Q: What does HSE06 give for trigonal C4MoSi2Ta (P3m1) (ordered, space group P3m1, 20% unlike pairs)?
A: The computed bandgap energy is 0.00 eV.

Task: estimate the LAK result for monoclinic ordered In0.75Ga0.25P0.5Sb0.5 (Pm) (remark: doubtful: it includes the strain energy of another functional's geometry).
Answer: formation energy from the elements -0.26 eV per atom